ordered Sn0.5Ge0.5O2(100) (space group P-42_1m, No. 113), film 9.2 angstroms in thickness / GGA-PBEsol / surface energy per unit area 1.09 J m⁻²
Pt2Bi3Sb (space group R-3), (0001) surface, 7.9 Å film / LDA (remark: doubtful: it includes the strain energy of another functional's geometry) / surface energy per unit area 0.84 J m⁻²
Ga5AlP6(010) (space group Cm, No. 8), film 11.5 angstroms in thickness / GGA-PBE (remark: doubtful: it includes the strain energy of another functional's geometry) / surface energy per unit area 0.74 J m⁻²
KScSTe(11-20) (space group R3m, No. 160), film 8.1 angstroms in thickness / GGA-PBE / surface energy per unit area 0.34 J m⁻²
Te5Se (space group C2), (100) surface, 17.6 Å film / GGA-PBEsol / surface energy per unit area 0.52 J m⁻²
HfSiC2(11-20) (space group P3m1, No. 156), film 5.0 angstroms in thickness / LDA / surface energy per unit area 2.01 J m⁻²
rock-salt KCl(001) (space group Fm-3m, No. 225), film 9.3 angstroms in thickness / GGA-PBEsol / surface energy per unit area 0.13 J m⁻²; vs observed: surface energy 0.11 J/m² ((001) face, extrapolated to 0 K, cleavage or contact angle)
CaBGeP(100) (space group P4/nmm, No. 129), film 10.0 angstroms in thickness / LDA (remark: doubtful: it includes the strain energy of another functional's geometry) / surface energy per unit area 0.84 J m⁻²
antifluorite K2O(110), film 6.7 angstroms in thickness / r²SCAN / surface energy per unit area 0.41 J m⁻²
Tl2BiSbSe4(010) (space group C2/m, No. 12), film 4.2 angstroms in thickness / PET-OMat-S (machine-learned potential) / surface energy per unit area 0.13 J m⁻²
L12 Ni3Mn (space group Pm-3m), (111) surface, 4.0 Å film / GGA-PBE (remark: doubtful: it includes the strain energy of another functional's geometry) / surface energy per unit area 1.95 J m⁻²
ordered Ga0.5Al0.5Sb(11-20) (space group R3m, No. 160), film 6.5 angstroms in thickness / revPBE+D3(BJ) (remark: doubtful: it includes the strain energy of another functional's geometry) / surface energy per unit area 0.87 J m⁻²